| Crystal | Space group | System | Method | Remark | Result |
|---|---|---|---|---|---|
| CdAlSbSe | R3m, #160 | - | HSE06 | - | cell volume per atom 29 Å^3/atom |
| HfAuAl | F-43m | - | evGW0@r2SCAN | - | theoretical energy gap 1.0 eV |
| In2Ga2As3Sb | P3m1 | at 1.5 GPa | r2SCAN+D3(BJ)-ATM | - | theoretical energy gap 0.0 eV |
| ordered Sn0.25Ge0.75 | R-3m, #166 | +3% uniaxial deformation along [11-20], cell otherwise fixed | r²SCAN | without LO-TO splitting | maximum zone-center phonon frequency (no LO-TO splitting) 271 cm-1 |
| ordered Mg0.2Zn0.8Se0.2Te0.8 | Imm2, #44 | - | r²SCAN | - | reciprocal of the direction-averaged inverse hole effective mass 0.383 m_0 |
| PdNiInSn | F-43m, #216 | - | PBEsol | - | ρ_calc 10.04 g/cm³; average nearest-neighbor distance 2.776 Å; lattice parameter a 6.412 Å; In-site bond length averaged over the 12 nearest neighbours 2.920 Å |
| ordered Pb2CdS1.5Se1.5 | C2/m, #12 | +2.25% uniaxial deformation along [010], cell otherwise fixed | HSE06 | without LO-TO splitting | maximum zone-center phonon frequency (no LO-TO splitting) 202 cm-1 |
| ordered Zn0.8Hg0.2Te | R3m, #160 | - | PBEsol0+SOC | - | cell volume per atom 29 Å^3/atom |